DFT results

When Mg on Hf's site next to Mg on Hf's site in HfO2 in Pca21 (charge -1, spin 1/2, about C1 symmetry, nucleus: Hf with 7 O at 2.04 to 2.30 Å, 2.3 Å from the atom with the most spin) is calculated with HSE06 (remark: this charge is never the stable one; the electron may be partly the host's own; the isotropic part lacks core polarization), the ¹⁷⁷Hf principal hyperfine coupling constant (smallest in magnitude) is -6.06 MHz, the intermediate-magnitude principal value of the ¹⁷⁷Hf hyperfine tensor is -6.15 MHz and the ¹⁷⁷Hf HFC principal value A_ii (greatest in magnitude) is -7.41 MHz.